First-principles data

V interstitial in a-W$_{4}$N, geometry-optimized from the largest cavities, site average by PBEsol on r2SCAN geometries (remark: the same calculation in r2SCAN missed its lab check; a learned potential made the glass; some hops end in hardly any well; single hops understate the barrier to diffusion) → barrier of the easiest single hop 1.71 eV, solution energy at the easiest hop's saddle (against bulk V) 1.66 eV
Pd interstitial in a-W$_{36}$Si$_{14}$N$_{50}$, geometry-optimized from the largest cavities, site average by r2SCAN (remark: this method missed its lab check; a learned potential made the glass; single hops understate the barrier to diffusion) → barrier of the easiest single hop 0.98 eV
Au interstitial in a-W$_{64}$B$_{20}$N$_{16}$, geometry-optimized from the largest cavities, site average by RPBE on r2SCAN geometries (remark: the same calculation in r2SCAN missed its lab check; a learned potential made the glass; other atoms move most in some hops; the glass settled further at some sites; single hops understate the barrier to diffusion) → barrier of the easiest single hop 1.97 eV, solution energy at the easiest hop's saddle (against bulk Au) 3.36 eV
K interstitial in a-W$_{50}$Si$_{20}$N$_{30}$, geometry-optimized from the largest cavities, site average by r2SCAN (remark: this method missed its lab check; a learned potential made the glass; other atoms move most in some hops; single hops understate the barrier to diffusion) → barrier of the easiest single hop 2.52 eV, solution energy at the easiest hop's saddle (against bulk K) 5.35 eV
Bi interstitial in a-Pd$_{80}$Si$_{20}$, geometry-optimized from the largest cavities, site average by r2SCAN (remark: this method missed its lab check; a learned potential made the glass; single hops understate the barrier to diffusion) → barrier of the easiest single hop 0.86 eV
an extra Zr atom in amorphous Ta40W35Si25, relaxed from the largest voids, mean over sites by PBEsol on r2SCAN geometries (remark: the same calculation in r2SCAN missed its lab check; a learned potential made the glass; some hops don't start from their lowest state; other atoms move most in some hops; the glass settled further at some sites; single hops understate the barrier to diffusion) → barrier of the easiest single hop 1.92 eV, solution energy at the easiest hop's saddle (against bulk Zr) 3.12 eV
Pt interstitial in a-TaC, geometry-optimized from the largest cavities, site average by PBEsol on r2SCAN geometries (remark: the same calculation in r2SCAN missed its lab check; a learned potential made the glass; the glass settled further at some sites; some hops end in hardly any well; single hops understate the barrier to diffusion) → barrier of the easiest single hop 1.93 eV, solution energy at the easiest hop's saddle (against bulk Pt) 1.03 eV
Li interstitial in a-Ru$_{50}$Zr$_{50}$, geometry-optimized from the largest cavities, site average by r2SCAN (remark: this method missed its lab check; a learned potential made the glass; single hops understate the barrier to diffusion) → barrier of the easiest single hop 0.88 eV